Simulation summary

| crystal | symmetry | case | theory | remark | result |
|---|---|---|---|---|---|
| Fr3Cu3Sb2 | R-3m | - | DFT (r2SCAN) | - | enthalpy of formation -0.24 eV/atom |
| Pt2NbSe2STe3 | Cm | - | vdW-DF2 | doubtful: it includes the strain energy of another functional's geometry | enthalpy of formation -0.22 eV/atom |
| CsAuS | Cmcm | - | DFT (r2SCAN) | - | calculated bandgap energy 2.19 eV |
| RhV | Cmmm | (100) slab, 11.5 Å thick layer | DFT (PBEsol) | - | D(E) averaged from about 0.2 eV below to about 0.2 eV above EF 1.222 states/eV per atom |
| Sc8As4S3 | C2/m | - | hybrid DFT (HSE06) | - | D(E) averaged from about 0.4 eV below to about 0.4 eV above EF 0.347 states/eV per atom |
| Ga2Zn4Y | Cmmm | (110) slab, 11.6 Å thick layer | DFT (r2SCAN) | - | mean distance to the closest neighbouring atom 2.578 Å; geometric slab thickness excluding atomic radii 10.99 Å; min. internuclear distance 2.442 Å |
| Ag2BaF8 | I422 | - | hybrid DFT (HSE06) | - | calculated widest gap in the density of states around EF 3.996 eV; calculated HOMO-LUMO gap 3.996 eV |
| Ta2RuFe3 | P63/mmc | (10-10) surface, 8.2 Å film | DFT (r2SCAN) | - | E_surf 2.67 J/m2 |